Computed values

crystal	space group	system	functional	surface energy [J m⁻²]
Cu$_5$Al	P$\bar{6}$2m, no. 189	(10$\bar{1}$0) slab, 3.8 Å film	PET-OMAD-S (machine-learned potential)	1.91